Calculated properties

PET-MAD-S 1.6 (machine-learned potential) gives the Hf_Nb defect in Cr3Si-type Nb₃Rh (1 in 24) a substitution energy of -0.1 eV.

r²SCAN gives Cu₂InS₃ [No. 8] a density of states within about 0.4 eV of the Fermi level of 0.499 states/eV per atom.

HSE06 predicts that a (010) slab of HfTiSi [No. 62] (9.1 Å film) has a density of states within about 0.2 eV of the Fermi level of 0.607 states/eV per atom.

r²SCAN gives a (100) slab of CaBiS₂Br [No. 12] (13.2 Å film) a surface energy of 0.4 J/m2.

r²SCAN predicts that Hf₂RuRh [No. 225] has a density of states within about 0.2 eV of the Fermi level of 0.747 states/eV per atom and a mean Fermi velocity of 4.274 10⁵ m/s.

HSE06 predicts that the Va_Tl× defect in TlGeF₂Br [No. 2] (30-atom cell, from the pure elements) (remark: doubtful: it includes the strain energy of another functional's geometry) has a formation energy of 2.2 eV.

r²SCAN gives In₃Ga₃PAs₅ [No. 1] a mean distance from In to its 4 nearest neighbours of 2.616 Å.

GGA-PBEsol gives the Hg_Al defect in WAl₁₂ [No. 204] (1 in 24) a substitution energy of 0.6 eV.